Simulation summary

Within rev-vdW-DF2, RhCl(PF3)* dissociation into RhCl* and PF3* on Rh(111) is found to have a Rh-P distance in the transition state (breaking bond) of 3.26 Å, a magnitude of the transition state's imaginary frequency (rigid slab) of 41 cm-1, a net Bader charge on the adsorbate in the transition state of -0.23 e and a zero-point correction to the forward barrier of -0.02 eV.